- sodium osmium phosphide NaOs2P2 (space group I4/mmm): r²SCAN+rVV10 D_calc 10.02 g/cm3, energy relative to the most stable decomposition products 40 meV per atom, cohesive energy per atom 5.47 eV atom⁻¹, DOS at the Fermi level 0.50 per eV per atom